{"compound": "hydroxylated monoclinic HfO2(-111), with 2.3 terminal OH, 2.3 bridging OH and 2.3 H2O per nm²", "system": "C atom (bonded to H and 2 C; one of 5 alike) of intact adsorbed aniline, coverage 0.76 per nm²", "method": "HSE06 ΔSCF on r²SCAN+rVV10 geometries", "remark": "not checked against measurements", "C 1s XPS binding-energy shift w.r.t. C bonded to H and 2 C in gas-phase benzenamine, averaged over 5 such atoms [eV]": -0.05}
{"compound": "clean (010) face of orthorhombic NiSi (Pnma, shortest axis b)", "system": "C atom (bonded to 3 H and N; one of 8 alike) of intact adsorbed Sn(NMe2)4, adsorption density 0.44 nm⁻²", "method": "PBEsol ΔSCF on r²SCAN+rVV10 geometries", "remark": "not checked against measurements; the thin slab distorts; the surface is metastable, as it has a lower form; at best metastable, as a reacted form is lower; a charge-transfer final state, so the main line may lie higher", "Fermi-referenced carbon 1s binding energy plus the adsorbate-free surface's work function, minus the 1s binding energy of carbon bonded to 3 H and N in gaseous Sn(NMe2)4 [eV]": -1.00}
{"compound": "α-cristobalite SiO2(101) with 4.9 single silanols per nm²", "system": "C atom (in C3H9O4Si; bonded to 3 H and O) of the adsorbed product of the step O-SiHMe(OEt)* + O3 → O-SiH(OEt)(OOOMe)* (earlier: SiHMe(OEt)2 binds at O-H and loses OEt as EtOH), coverage 0.61 per nm²", "method": "HSE06 ΔSCF on r²SCAN+rVV10 geometries", "remark": "not checked against measurements; the product may have lower forms", "core-level C 1s binding-energy shift (relative to C bonded to 3 H and Si in gaseous SiHMe(OEt)2) [eV]": 1.91}
{"compound": "bare Rh(111)", "system": "C atom (bonded to H and 2 C, and to Rh of the surface; one of 3 alike) of intact adsorbed Ru(EtCp)2, coverage 1.01 per nm²", "method": "RPBE ΔSCF on r²SCAN+rVV10 geometries", "remark": "not checked against measurements; partly dissociated, with a bond stretched by over 18%", "core-level C 1s binding-energy shift (relative to C bonded to H, 2 C and Ru in gaseous Ru(EtCp)2, a mean over 3 such atoms, after adding the adsorbate-free surface's work function) [eV]": -0.60}
{"compound": "clean h-La2O3(0001) surface", "system": "C atom (bonded to 3 F and C; one of 2 alike) of intact adsorbed hexafluoroacetylacetone (enol), adsorption density 0.83 nm⁻²", "method": "r²SCAN ΔSCF on r²SCAN+rVV10 geometries", "remark": "not checked against measurements; a little less sure, as it converged slowly", "core-level C 1s binding-energy shift relative to C bonded to 3 F and C in gaseous Hhfac, a mean over 2 such atoms [eV]": -2.20, "final-state (screening) part of the C 1s shift (relative to C bonded to 3 F and C in gaseous Hhfac, a mean over 2 such atoms) [eV]": -1.16}
{"compound": "clean Ru(0001)", "system": "C atom (in C6H14NSi; bonded to 3 H and C; one of 4 alike) of reacted SiH3(NiPr2) (split into C6H14NSi (on Ru) and 3 × H (on Ru)), adsorption density 0.99 nm⁻²", "method": "PBEsol ΔSCF on r²SCAN+rVV10 geometries", "remark": "not checked against measurements; other products may be lower; the hole is probably overscreened in this small cell; a charge-transfer final state, so the main line may lie higher", "vacuum-referenced C 1s binding-energy shift (work function of the adsorbate-free surface added) vs. gas-phase SiH3(NiPr2) (C bonded to 3 H and C) [eV]": -0.63}
{"compound": "nitrided SiO2 film on the polar 4H-SiC surfaces", "system": "C atom (bonded to 1 H at 1.09 Å and 3 Si at 1.99 to 2.02 Å; 2.9 Å from the defect's centre; 0.9 Å into the amorphous SiO2 from the interface at the Si face (0001) of 4H-SiC) at interstitial H (charge -1; 0.7 Å into the amorphous SiO2 from the interface at the Si face (0001) of 4H-SiC) in a stack", "method": "r²SCAN ΔSCF on HSE06 geometries", "remark": "atoms' shifts narrowly missed their lab check; one small model of the interface; includes this model's interface dipole", "C 1s XPS chemical shift from the mean binding energy in the defect-free 4H-SiC interior [eV]": -0.72}
{"compound": "a-InGaZnO4 (6.9 OH/nm²)", "system": "C atom (in C3H7AlO; bonded to H, O and 2 C) of the adsorbed product of the step O-H* + O-AlMe(OiPr)* → (O)2Al(OiPr)* + CH4 (earlier: AlMe2(OiPr) monomer binds at O-H and loses Me as CH4), adsorption density 0.86 nm⁻²", "method": "r²SCAN ΔSCF on r²SCAN+rVV10 geometries", "remark": "not checked against measurements; one small patch, and a learned potential made the glass; the surface is metastable, as it has a lower form; the product may have lower forms", "C 1s binding energy shift relative to C bonded to H, O and 2 C in gas-phase AlMe2(OiPr) [eV]": -0.47, "initial-state part of the C 1s shift (relative to C bonded to H, O and 2 C in gaseous AlMe2(OiPr)) [eV]": 0.49, "C 1s final-state (relaxation) shift relative to C bonded to H, O and 2 C in gas-phase DMAI [eV]": -0.96}
{"compound": "AlN (0001) face with adsorbed fluorine (F/top-layer Al atomic ratio = 0.75)", "system": "C atom (bonded to 3 H and Al, and to Al of the surface) of intact adsorbed AlMe2Cl, adsorption density 1.00 nm⁻²", "method": "PBEsol ΔSCF on r²SCAN+rVV10 geometries", "remark": "not checked against measurements; the slab has an unscreened polarization field; at best metastable, as a reacted form is lower; a bond of the surface opens", "C 1s binding energy shift relative to C bonded to 3 H and Al in gas-phase AlMe2Cl [eV]": 0.32}
{"compound": "hydroxylated α-Al2O3(0001), with 15.3 bridging OH per nm²", "system": "C atom (bonded to 3 H and C; one of 5 alike) of intact adsorbed Nb(OEt)5, coverage 0.73 per nm²", "method": "r²SCAN ΔSCF on r²SCAN+rVV10 geometries", "remark": "not checked against measurements", "core-level C 1s binding-energy shift (relative to C bonded to 3 H and C in gaseous Nb(OEt)5) [eV]": -1.00, "initial-state part of the C 1s shift (relative to C bonded to 3 H and C in gaseous Nb(OEt)5) [eV]": -0.22, "final-state (screening) part of the C 1s shift (relative to C bonded to 3 H and C in gaseous Nb(OEt)5) [eV]": -0.78}
{"compound": "(OH + H)/Ge(100)-(2×1) (one pair per dimer, all OH on one side of the row)", "system": "C atom (in C4H13N2Si; bonded to 3 H and N; one of 4 alike) of the adsorbed product of the step O-H* + SiH(NMe2)3 → O-SiH(NMe2)2* + HNMe2, adsorption density 0.78 nm⁻²", "method": "HSE06 ΔSCF on r²SCAN+rVV10 geometries", "remark": "not checked against measurements; the product may have lower forms", "C 1s BE shift relative to C coordinated to 3 H and one N in tris(dimethylamino)silane (TDMAS) vapor [eV]": -0.55}
{"compound": "(OH + H)/Si(100)-(2×1) (one pair per dimer, all OH on one side of the row)", "system": "C atom (in C5H2F6O2; bonded to 3 F and C; one of 2 alike) of reacted hexafluoroacetylacetone (enol) (inserted into a surface Si-Si bond), adsorption density 0.85 nm⁻²", "method": "r²SCAN ΔSCF on r²SCAN+rVV10 geometries", "remark": "not checked against measurements; the surface is metastable, as it has a lower form; other products may be lower; less sure, as electrons probably drifted into a level that the hole pulls down", "core-level C 1s binding-energy shift relative to C bonded to 3 F and C in gaseous Hhfac, a mean over 2 such atoms [eV]": -2.58, "final-state (screening) part of the C 1s shift (relative to C bonded to 3 F and C in gaseous Hhfac, a mean over 2 such atoms) [eV]": -1.77}
{"compound": "pristine Cu2O (111) facet", "system": "C atom (in C2F3O2; bonded to 2 O and C) of reacted CF3COOH (split into C2F3O2 (on Cu) and H (on O)), adsorption density 0.81 nm⁻²", "method": "r²SCAN ΔSCF on r²SCAN+rVV10 geometries", "remark": "not checked against measurements; another termination may be more stable; the surface is metastable, as it has a lower form; includes a rearrangement of the slab; other products may be lower; less sure, as electrons probably drifted into a level that the hole pulls down", "C 1s BE shift (reference: C attached to C and 2 O in CF3COOH vapor) [eV]": -3.37, "C 1s BE shift due to final-state effects (ref. C bound to 2 O and C in CF3COOH vapour) [eV]": -2.90}
{"compound": "pristine MgO (100) facet", "system": "C atom (in a molecule with no bond to the surface; bonded to 2 H and 2 C; one of 2 alike) of intact adsorbed Ru(EtCp)2, adsorption density 0.71 nm⁻²", "method": "HSE06 ΔSCF on r²SCAN+rVV10 geometries", "remark": "not checked against measurements", "core-level C 1s binding-energy shift (relative to C bonded to 2 H and 2 C in gaseous Ru(EtCp)2) [eV]": -0.59}
{"compound": "clean Cu(100)", "system": "C atom (in CO; bonded to O, and to 4 Cu of the surface) of the adsorbed product of the step CoCp(CO)2 → Co(C5H5)(CO)* + CO*, adsorption density 0.99 nm⁻²", "method": "RPBE ΔSCF on r²SCAN+rVV10 geometries", "remark": "not checked against measurements; the product may have lower forms", "C 1s binding energy shift vs. C bound to O and Co in gaseous CpCo(CO)2 (adsorbate-free surface's work function added) [eV]": -2.73}
{"compound": "C", "space_group": "Fd-3m", "system": "S on C's site next to interstitial C, charge +2, atom: C with 3 C at 1.52 to 1.54 Å and 1 S at 1.71 Å, 1.7 Å from the defect", "method": "r²SCAN ΔSCF", "remark": "such values missed their lab check; one k-point can split like atoms by about 0.3 eV", "C 1s core-level shift relative to the perfect crystal [eV]": 2.21, "initial-state contribution to the C 1s core-level shift relative to the perfect crystal [eV]": 2.44, "screening contribution to the C 1s binding-energy shift with respect to the pristine crystal [eV]": -0.23}
{"compound": "clean 4H-SiC(11-20) surface", "system": "C atom (bonded to 3 H and C) of intact adsorbed EtOH, adsorption density 0.93 nm⁻²", "method": "r²SCAN ΔSCF on r²SCAN+rVV10 geometries", "remark": "not checked against measurements; at best metastable, as a reacted form is lower", "ΔEB(C 1s) vs. CH3CH2OH(g) (C atom bonded to 3 H atoms and to C) [eV]": 0.20, "initial-state part of the C 1s shift (relative to C bonded to 3 H and C in gaseous EtOH) [eV]": 1.52, "final-state (screening) part of the C 1s shift (relative to C bonded to 3 H and C in gaseous EtOH) [eV]": -1.32}
{"compound": "clean Co(0001)", "system": "C atom (in CH3; bonded to 3 H, and to 3 Co of the surface) of the adsorbed product of the step InMe3 → InMe2* + Me*, adsorption density 1.19 nm⁻²", "method": "r²SCAN ΔSCF on r²SCAN+rVV10 geometries", "remark": "not checked against measurements; the product may have lower forms", "work-function-corrected C 1s BE shift (adsorbate-free surface Φ added) relative to C coordinated to 3 H and one In in trimethylindium (TMI) vapor [eV]": -0.59, "initial-state part of the C 1s shift (relative to C bonded to 3 H and In in gaseous InMe3, after adding the adsorbate-free surface's work function) [eV]": 2.17, "final-state (screening) part of the C 1s shift (relative to C bonded to 3 H and In in gaseous InMe3, after adding the adsorbate-free surface's work function) [eV]": -2.76}
{"compound": "a-Ta2O5 (4.7 OH/nm²)", "system": "C atom (in CH3Al; bonded to 3 H and Al) of the adsorbed product of the step O-H* + O-AlMe2* → (O)2AlMe* + CH4 (earlier: AlMe3 monomer binds at O-H and loses Me as CH4), adsorption density 0.79 nm⁻²", "method": "r²SCAN ΔSCF on r²SCAN+rVV10 geometries", "remark": "not checked against measurements; one small patch, and a learned potential made the glass; the surface is metastable, as it has a lower form; the product may have lower forms", "C 1s binding energy shift relative to C bonded to 3 H and Al in gas-phase trimethylaluminum [eV]": -1.26, "initial-state C 1s binding-energy shift vs. C bound to 3 H and Al in gas-phase trimethylaluminum [eV]": -0.25, "final-state (screening) contribution to the C 1s core-level shift relative to C bonded to 3 H and Al in gaseous AlMe3 [eV]": -1.01}
{"compound": "bare GaN(10-10)", "system": "C atom (bonded to 3 H and C) of intact adsorbed Pt(MeCp)Me3, coverage 1.01 per nm²", "method": "r²SCAN ΔSCF on r²SCAN+rVV10 geometries", "remark": "not checked against measurements; partly dissociated, with a bond stretched by over 18%; at best metastable, as a reacted form is lower", "core-level C 1s binding-energy shift (relative to C bonded to 3 H and C in gaseous Pt(MeCp)Me3) [eV]": -0.71, "initial-state part of the C 1s shift (relative to C bonded to 3 H and C in gaseous Pt(MeCp)Me3) [eV]": 0.55, "final-state (screening) part of the C 1s shift (relative to C bonded to 3 H and C in gaseous Pt(MeCp)Me3) [eV]": -1.26}
{"compound": "bare wurtzite ZnO(10-10)", "system": "C atom (in C2H6Ga; bonded to 3 H and Ga; one of 2 alike) of the adsorbed product of the step GaMe3 → GaMe2* + Me*, coverage 0.75 per nm²", "method": "PBEsol ΔSCF on r²SCAN+rVV10 geometries", "remark": "not checked against measurements; the product may have lower forms", "ΔEB(C 1s) relative to gas-phase TMGa (C bound to 3 H and Ga) [eV]": -0.72}
{"compound": "clean Pt(111)", "system": "C atom (bonded to H and 2 C, and to Pt of the surface; one of 5 alike) of intact adsorbed aniline, adsorption density 0.94 nm⁻²", "method": "r²SCAN ΔSCF on r²SCAN+rVV10 geometries", "remark": "not checked against measurements", "core-level C 1s binding-energy shift (relative to C bonded to H and 2 C in gaseous aniline, a mean over 5 such atoms, after adding the adsorbate-free surface's work function) [eV]": 0.32, "initial-state part of the C 1s shift (relative to C bonded to H and 2 C in gaseous aniline, a mean over 5 such atoms, after adding the adsorbate-free surface's work function) [eV]": 2.99, "final-state (screening) part of the C 1s shift (relative to C bonded to H and 2 C in gaseous aniline, a mean over 5 such atoms, after adding the adsorbate-free surface's work function) [eV]": -2.67}
{"compound": "clean W(110)", "system": "C atom (in C4H10O2P; bonded to 3 H and C) of reacted BuPO3H2 (split into C4H10O2P (on W) and OH (on W)), adsorption density 0.67 nm⁻²", "method": "PBEsol ΔSCF on r²SCAN+rVV10 geometries", "remark": "not checked against measurements; other products may be lower", "core-level C 1s binding-energy shift (relative to C bonded to 3 H and C in gaseous BuPO3H2, after adding the adsorbate-free surface's work function) [eV]": -1.16}
{"compound": "O-terminated TiN(111) (1 ML of O on the sites of the next N layer, with H on one third of the O atoms)", "system": "C atom (bonded to H and 2 C; one of 5 alike) of intact adsorbed benzaldehyde, adsorption density 1.08 nm⁻²", "method": "PBEsol ΔSCF on r²SCAN+rVV10 geometries", "remark": "not checked against measurements; an idealized termination; a bond of the surface opens", "core-level C 1s binding-energy shift (relative to C bonded to H and 2 C in gaseous benzaldehyde, a mean over 5 such atoms, after adding the adsorbate-free surface's work function) [eV]": -2.85}